First-principles data

DFT-PBEsol run on ordered Zn0.5Cd0.25Hg0.25S0.75Se0.25 [Pm], (001) in-plane biaxial strain of -1.2% finished: lowest zone-center optical phonon frequency (negative if imaginary) = 23.71 cm-1